DFT results

SCC-DFTB (tight binding) predicts that cubic Si [Ia-3] ((001)-plane biaxial strain: -1%) has an energy relative to the unstrained cell of 2.604 meV/atom and a mean in-plane stress, positive in tension of -2.278 GPa.
r²SCAN predicts that LiIBr2 [P63/mmc] (+1% uniaxial strain along [1-100]) has an energy relative to the unstrained cell of 0.179 meV/atom and a uniaxial stress, positive in tension of 0.179 GPa.